formula & symmetry & system & theory & remark & result \\
\hline
tetragonal TiNb2Sn & P4_2/mmc & - & GGA-PBEsol & - & density of electronic states g(E) within roughly 0.2 eV on either side of the Fermi level 1.573 states/eV per atom \\
orthorhombic LaSn & Cmcm & shear strain of +1.5% between the [100] and [010] directions & r2SCAN+SOC & - & density of electronic states g(E) within roughly 0.2 eV on either side of the Fermi level 0.746 states/eV per atom; Fermi-surface average of v_F 3.468 10⁵ m/s \\
orthorhombic Zr3NiGe2Si2 & Pmm2 & - & vdW-DF2 & - & density of electronic states g(E) within roughly 0.2 eV on either side of the Fermi level 0.394 states/eV per atom \\
Pt2CuZn & Pmmm & - & GGA-PBEsol & - & density of electronic states g(E) within roughly 0.2 eV on either side of the Fermi level 0.357 states/eV per atom; Fermi-surface average of v_F 7.149 10⁵ m/s; Hill shear modulus 69.54 GPa; Young's modulus (Voigt–Reuss–Hill average) 188.2 GPa; E − E(I4/mmm) 7.03 meV atom⁻¹; isotropic Poisson ratio (VRH) 0.354 \\
tetragonal NiIn4 & I4/mmm & - & GGA-PBEsol & - & density of electronic states g(E) within roughly 0.2 eV on either side of the Fermi level 0.449 states/eV per atom \\
monoclinic CoAgCu6 & P2/m & - & r²SCAN & - & density of electronic states g(E) within roughly 0.2 eV on either side of the Fermi level 0.357 states/eV per atom; degree of spin polarisation around E_F -19.20 %; largest on-site spin moment 1.879 Bohr magnetons \\
tetragonal Ba2FeNbO6 & P4/mmm & relaxed from the Cm phase & GGA-PBEsol & - & density of electronic states g(E) within roughly 0.2 eV on either side of the Fermi level 0.262 states/eV per atom; degree of spin polarisation around E_F -41.13 %; largest on-site spin moment 3.254 Bohr magnetons; E − E(P4/mmm) 0.00 meV atom⁻¹ \\
monoclinic CoPtAl2 & P2_1 & - & optB86b-vdW & - & density of electronic states g(E) within roughly 0.2 eV on either side of the Fermi level 0.680 states/eV per atom; degree of spin polarisation around E_F -15.37 %; largest on-site spin moment 0.475 Bohr magnetons \\
TlHgBr3 & Pm-3m & - & optB88-vdW & - & density of electronic states g(E) within roughly 0.2 eV on either side of the Fermi level 0.151 states/eV per atom \\
monoclinic Ti2CoGe2 & C2/m & under 15 GPa pressure & HSE & doubtful: the average over energy may be far from the value at the Fermi level itself, and can even change the other way & density of electronic states g(E) within roughly 0.2 eV on either side of the Fermi level 0.388 states/eV per atom \\
orthorhombic IrCoRhAl4 & Amm2 & +2% biaxial strain parallel to (001), zero out-of-plane strain & BEEF-vdW & - & density of electronic states g(E) within roughly 0.2 eV on either side of the Fermi level 0.483 states/eV per atom; energy difference ΔE with respect to the unstrained lattice 12.88 meV atom⁻¹; mean in-plane stress (negative in compression) 6.840 GPa \\
hexagonal PdPtGe & P6_3mc & +1.2% equibiaxial strain in (0001) & SCAN & - & density of electronic states g(E) within roughly 0.2 eV on either side of the Fermi level 0.346 states/eV per atom \\
Hf2VS6 & R-3 & - & LDA & doubtful & density of electronic states g(E) within roughly 0.2 eV on either side of the Fermi level 0.513 states/eV per atom \\
hexagonal Zr4ZnC2Bi & P-6m2 & - & LAK & - & density of electronic states g(E) within roughly 0.2 eV on either side of the Fermi level 0.520 states/eV per atom \\
rhombohedral Ta2V3Rh & R-3m & - & r²SCAN & - & density of electronic states g(E) within roughly 0.2 eV on either side of the Fermi level 1.043 states/eV per atom; Hill shear modulus 86.65 GPa; Young's modulus (Voigt–Reuss–Hill average) 231.0 GPa; c11 335.6 GPa; c12 167.8 GPa; c13 169.5 GPa \\
hexagonal Pd2InTe & P-6m2 & - & HSE & - & density of electronic states g(E) within roughly 0.2 eV on either side of the Fermi level 0.379 states/eV per atom; Fermi-surface average of v_F 6.388 10⁵ m/s; Hill shear modulus 30.74 GPa; Young's modulus (Voigt–Reuss–Hill average) 84.14 GPa; c11 134.8 GPa; c12 98.56 GPa \\